Simulation summary

DFT-PBEsol predicts that NaLi₂Au₃C₆ (space group No. 155) has a static k value of 8.0.